Ga2GeTe3 [R3m, #160] by optB86b-vdW → energy of formation -0.21 eV/atom
Fe2Co [P4/mmm, #123] by r²SCAN → energy of formation -0.17 eV/atom